Calculated properties

Within r2SCAN+rVV10, Zr3SiO8 (space group I-42m) is found to have a ΔEf of -3.60 eV/atom.
Within r2SCAN+rVV10, zirconium nitride fluoride (ZrNF) (space group P2_1/c, #14) is found to have a ΔEf of -2.89 eV/atom.
Within HSE06, PbLa3O6 (space group R-3, #148) is found to have a ΔEf of -2.86 eV/atom.
InSiS3 (space group R-3, #148) was studied in r²SCAN, where its ΔEf equals -0.73 eV/atom.